First-principles data

alpha-Al$_2$O$_3$, H$_{\mathrm{i}}$–v$_{\mathrm{O}}$ center, charge 0, spin 1/2, about C1 symmetry, nucleus: H with 2 Al at 1.65 to 1.81 Å, part of the defect, 2.26 Å from the atom with the most spin
functional: HSE06
remark: this charge is never the stable one
¹H isotropic hyperfine coupling constant: 49.9 MHz
axial component b of the ¹H hyperfine tensor (with A∥ = a + 2b): 20.6 MHz
Voronoi spin population of the atom: 0.228 electrons
l = 0 projected spin population in the atom's PAW sphere: 0.013 electrons
p-projected spin magnetization within the atom's PAW sphere: 0.011 electrons